formula & case & theory & remark & result \\
\hline
vitreous HfSiO4 & reaction Si-O + HBr → Si-Br + H-O of one molecule with one Si-O bond, one typical site, d(Si–O) = 1.63 Å, ∠Si–O–Hf = 137°, attacked Si coordination 4 O, leaving O coordination 1 Si + 1 Hf & r2SCAN+rVV10 & this method missed its lab check on reaction energies; a learned potential made the glass; other bonds change too; the search is unsure in glasses with a metal; the molecule splits at another bond first & energy of the product minus that of the free molecule plus the empty glass 0.82 eV \\
amorphous SiO2 with a free OH coverage of 1.4 per nm² & ligand transfer O* + TaF5 → O-TaF4* + F*, which hands F to a top Si atom (originally bonded to 4 O), 1.45 nm² slab cell & rev-vdW-DF2//r2SCAN+rVV10 & not checked against measurements; a higher saddle may lie on the way; a lower path may exist; one patch of a glass that a learned potential made; the barrier may be largely the molecule's release from another site; the site is in a strained three-membered ring; the surface is metastable, as it has a lower form & E(TS) − E(adsorbed state) 1.04 eV; ETS relative to the separated reactants -0.04 eV; max_(i<j) (Ej − Ei) along the reaction path 1.04 eV \\
α-Al2O3 & magnesium-for-aluminum substitution complexed with a nitrogen-for-oxygen substitution (Mg_{Al}–N_{O}), charge +2, C1 symmetry, local vibrational mode: the only one & r2SCAN & may lie within the host's longitudinal optical band & KE(defect N)/KE(mode) 0.58; modal KE fraction (O neighbour, 1.49 Å from defect N) 0.24; modal KE fraction (O neighbour, 1.50 Å from defect N) 0.10; angle between the c axis and the displacement of the defect N atom 19 degrees \\
GaP (gallium phosphide) & arsenic-for-gallium substitution (As_{Ga}), charge -1, spin 1/2, about C3v symmetry, nucleus: Ga with 4 P at 2.35 to 2.37 Å, 3.14 Å from the atom with the most spin, mean of 3 alike & DD-PBE0 on HSE06 geometries & a mean over unlike nuclei or directions; the isotropic part lacks core polarization & A_iso(⁶⁹Ga) -19.0 MHz; axial hyperfine coupling constant b of ⁶⁹Ga (with A∥ = a + 2b) -1.45 MHz \\